Simulation summary

(cyclopentadienyl)tris(dimethylamido)hafnium adsorbed on a full inhibitor layer of methanesulfonic acid (bound by MeSO3H + OH* → CH3SO3* + H2O; 3.4 per nm²) on a-SiO₂ (4.1 OH/nm²) (1.45 nm² surface unit cell, gas-phase pressure of 10 Pa) was studied in transition-state theory on rev-vdW-DF2//r2SCAN+rVV10 (remark: not checked against measurements; one patch of a glass that a learned potential made; the slab has a lower form; with estimated vibrations), where its base-10 logarithm of the equilibrium fractional coverage of the intact adsorbate at 250 °C, without reactions equals -9.6.

NH3 adsorbed on a full inhibitor layer of bis(dimethylamino)dimethylsilane (bound by SiMe2(NMe2)2 → SiC6H17N2* + ½ H2; 1.9 per nm²) on clean Ru(0001) (1.57 nm² surface unit cell, gas-phase pressure of 10 Pa) was studied in transition-state theory on r2SCAN+rVV10 (remark: this method missed its lab check on layers' densities and losses; the reference surface relaxed to a lower form), where its base-10 logarithm of the equilibrium fractional coverage of the intact adsorbate at 250 °C, without reactions equals -7.4.